Task: estimate the r2SCAN result for the (001) surface of V2W5 in C2/m (13.7 Å film).
Answer: surface formation energy 4.0 J/m²

Task: estimate the r2SCAN result for a neutral vacancy on the phosphorus sublattice (VP) (site 6 of 6) in Al₂GaIn₃P₆ in Pm (relative to the pure elements, supercell of 24 atoms).
Answer: ΔE_f 3.9 eV